O interstitial near the m-ZrO2(001)/a-SiO2 interface, 3.6 Å into the monoclinic ZrO2 from interface 1, bonded to 1 O + 3 Zr at charge +2, bonded to 3 Zr at charge -2 by TASK (remark: one site in one model; the defect moves or rebonds away from this site; its depth differs with its charge; the same calculation in HSE06 missed its lab check) → height of the +2/0 charge-state transition level above the valence band maximum of monoclinic ZrO2 0.64 eV
α-Al2O3, C_Al–Ca_Al center, charge -3, spin 1/2, about C1 symmetry, nucleus: Al with 3 O at 1.77 to 1.86 Å and 1 C at 2.04 Å, 2.04 Å from the atom with the most spin by r²SCAN on HSE06 geometries (remark: the sign means little, as η is near 1) → ²⁷Al nuclear quadrupole coupling constant (NQCC) 5.98 MHz
hydroxylated α-cristobalite SiO2(101) (single silanols, 4.9 OH/nm²), band of the antisymmetric Al-Cl stretch of Cl bonded to Al (mixed with the Al-O stretch of OH bonded to Al and Si; one mode per cell) at the reacting site after the step O-SiMe3* + AlCl3 → O-AlCl2* + SiMe3Cl (earlier: SiMe3(NMe2) binds at O-H and loses NMe2 as HNMe2), 1.6 nm² cell by GGA-PBEsol (remark: not checked against measurements; the product may have lower forms; less sure, as it couples to atoms that were held; rough, from few k-points) → in-plane infrared intensity Ix + Iy per cell 130 km/mol
a-In-Zn-O (cation ratio In:Zn = 5:1), O atom (of a hydroxyl; neighbours Zn at 1.96 Å (which has 4 O), In at 2.21 Å (6 O), In at 2.39 Å (6 O); H at 1.009 Å; 1.01 Å from the defect) at interstitial H (charge +1; as a hydroxyl; nearest metals Zn at 2.4 Å, In at 2.6 Å, In at 2.7 Å, In at 2.8 Å and Zn at 2.8 Å) by LAK on r²SCAN geometries (remark: such values missed their lab check; a learned potential made the glass) → nuclear quadrupole coupling constant C_Q of ¹⁷O -4.18 MHz, asymmetry parameter η of the electric field gradient tensor 0.22